Formula; Space group; Method; Remark; Result
orthorhombic Mo₂WTaSe₈; Pmm2; LDA; doubtful; density of states within about 0.4 eV of the Fermi level 0.267 states/eV per atom
monoclinic AlGaIn₂S₆; Cm; MACE-MPA-0 (machine-learned potential); without LO-TO splitting; top optical phonon 396 cm⁻¹